Relaxed structures from a DFT study of the recoil ejection of N from the surface of bare AlN(10-10)

They can include metastable forms, forms that only their symmetry keeps from distorting, and reference structures, such as a clean host or a free molecule. Many lattices were held, and may come from another functional. Learned potentials proposed many of the starting structures, and made any amorphous part.

A slab (48 Al and 48 N atoms), relaxed in PBEsol with the first 48 atoms held:
96
Lattice="10.556 0 0 -4.6853 8.7729 0 0 0 22.9" pbc="T T F"
N 8.3 0.931 2.001
N 0.482 2.393 2
N 3.22 3.856 2
N 5.958 5.318 2
N -1.861 6.78 2
N 0.877 8.242 2
Al 1.306 0.851 2.201
Al 4.044 2.313 2.201
Al 6.782 3.775 2.202
Al -1.037 5.237 2.201
Al 1.701 6.699 2.201
Al 4.439 8.161 2.201
Al 6.656 0.716 2.763
N 3.024 0.928 2.84
Al -1.162 2.178 2.763
N 5.762 2.39 2.841
Al 1.576 3.64 2.763
N -2.057 3.853 2.841
Al 4.313 5.102 2.763
N 0.681 5.315 2.84
Al -3.505 6.564 2.763
N 3.419 6.777 2.84
Al -0.767 8.026 2.763
N -4.399 8.239 2.84
N 6.92 0.221 4.64
N -0.898 1.683 4.64
N 1.84 3.146 4.64
N 4.577 4.608 4.64
N -3.241 6.07 4.64
N -0.503 7.532 4.64
Al -0.009 0.019 4.68
Al 2.728 1.482 4.68
Al 5.466 2.944 4.681
Al -2.352 4.406 4.681
Al 0.386 5.868 4.68
Al 3.124 7.33 4.68
Al 5.277 0.003 5.512
N 1.644 0.218 5.535
Al 8.015 1.465 5.512
N 4.381 1.681 5.535
Al 0.197 2.927 5.512
N 7.119 3.143 5.536
Al 2.934 4.389 5.512
N -0.699 4.605 5.535
Al 5.673 5.851 5.512
N 2.038 6.067 5.535
Al -2.146 7.314 5.512
N 4.777 7.529 5.535
Al 1.368 0.735 7.348
N 8.29 0.95 7.323
Al 4.105 2.197 7.348
N 0.472 2.412 7.323
Al 6.843 3.659 7.349
N 3.21 3.874 7.323
Al -0.975 5.121 7.348
N 5.948 5.337 7.324
Al 1.763 6.583 7.348
N -1.87 6.799 7.323
Al 4.501 8.046 7.348
N 0.867 8.261 7.323
Al 6.638 0.75 8.182
N 3.01 0.953 8.225
Al -1.18 2.212 8.182
N 5.748 2.415 8.225
Al 1.558 3.674 8.182
N -2.07 3.877 8.225
Al 4.295 5.136 8.182
N 0.668 5.339 8.225
Al -3.522 6.598 8.182
N 3.405 6.802 8.224
Al -0.785 8.06 8.182
N -4.412 8.264 8.225
N 6.934 0.194 10.018
N -0.883 1.656 10.018
N 1.854 3.118 10.018
N 4.592 4.581 10.018
N -3.226 6.043 10.018
N -0.488 7.505 10.018
Al 2.749 1.442 10.105
Al 5.487 2.905 10.104
Al -2.33 4.367 10.105
Al 0.406 5.829 10.105
Al 3.144 7.292 10.104
Al -4.673 8.754 10.105
Al 5.214 0.121 10.66
Al 7.952 1.584 10.659
Al 0.134 3.046 10.66
Al 2.871 4.508 10.66
Al 5.609 5.971 10.659
Al -2.209 7.432 10.66
N 1.65 0.207 10.892
N 4.388 1.669 10.891
N 7.126 3.131 10.891
N -0.692 4.593 10.892
N 2.045 6.055 10.891
N 4.783 7.518 10.891

A slab (48 Al and 48 N atoms), relaxed in RPBE with the first 48 atoms held:
96
Lattice="10.556 0 0 -4.6853 8.7729 0 0 0 22.9" pbc="T T F"
N 8.3 0.931 2.001
N 0.482 2.393 2
N 3.22 3.856 2
N 5.958 5.318 2
N -1.861 6.78 2
N 0.877 8.242 2
Al 1.306 0.851 2.201
Al 4.044 2.313 2.201
Al 6.782 3.775 2.202
Al -1.037 5.237 2.201
Al 1.701 6.699 2.201
Al 4.439 8.161 2.201
Al 6.656 0.716 2.763
N 3.024 0.928 2.84
Al -1.162 2.178 2.763
N 5.762 2.39 2.841
Al 1.576 3.64 2.763
N -2.057 3.853 2.841
Al 4.313 5.102 2.763
N 0.681 5.315 2.84
Al -3.505 6.564 2.763
N 3.419 6.777 2.84
Al -0.767 8.026 2.763
N -4.399 8.239 2.84
N 6.92 0.221 4.64
N -0.898 1.683 4.64
N 1.84 3.146 4.64
N 4.577 4.608 4.64
N -3.241 6.07 4.64
N -0.503 7.532 4.64
Al -0.009 0.019 4.68
Al 2.728 1.482 4.68
Al 5.466 2.944 4.681
Al -2.352 4.406 4.681
Al 0.386 5.868 4.68
Al 3.124 7.33 4.68
Al 5.277 0.003 5.512
N 1.644 0.218 5.535
Al 8.015 1.465 5.512
N 4.381 1.681 5.535
Al 0.197 2.927 5.512
N 7.119 3.143 5.536
Al 2.934 4.389 5.512
N -0.699 4.605 5.535
Al 5.673 5.851 5.512
N 2.038 6.067 5.535
Al -2.146 7.314 5.512
N 4.777 7.529 5.535
N 8.289 0.951 7.347
N 0.471 2.413 7.347
N 3.209 3.876 7.347
N 5.947 5.338 7.347
N -1.871 6.8 7.347
N 0.866 8.262 7.347
Al 1.372 0.728 7.382
Al 4.11 2.19 7.382
Al 6.847 3.651 7.383
Al -0.97 5.114 7.382
Al 1.767 6.576 7.382
Al 4.505 8.038 7.382
Al 6.641 0.745 8.234
Al -1.177 2.206 8.233
Al 1.56 3.668 8.234
Al 4.298 5.131 8.234
Al -3.52 6.593 8.234
Al -0.782 8.055 8.234
N 3.009 0.956 8.291
N 5.747 2.418 8.292
N -2.071 3.88 8.292
N 0.667 5.342 8.292
N 3.404 6.805 8.292
N -4.414 8.266 8.291
N 6.933 0.197 10.096
N -0.885 1.658 10.096
N 1.853 3.121 10.096
N 4.591 4.584 10.097
N -3.227 6.045 10.096
N -0.49 7.508 10.097
Al 2.75 1.443 10.201
Al 5.487 2.905 10.201
Al -2.33 4.366 10.202
Al 0.407 5.829 10.201
Al 3.145 7.291 10.201
Al -4.673 8.752 10.201
Al 5.213 0.124 10.76
Al 7.951 1.585 10.76
Al 0.133 3.047 10.76
Al 2.87 4.51 10.76
Al 5.609 5.971 10.76
Al -2.21 7.434 10.76
N 1.647 0.212 11.019
N 4.385 1.674 11.019
N 7.123 3.136 11.019
N -0.695 4.598 11.019
N 2.042 6.061 11.019
N 4.78 7.523 11.019
